{"compound": "MgGaAlSe2TeS", "space_group": "#1", "method": "DFT (LDA)", "excess enthalpy over a mechanical mixture of C2 MgGaAlSe2Te2 and C2 MgGaAlSe2S2 [meV per atom]": 7.831}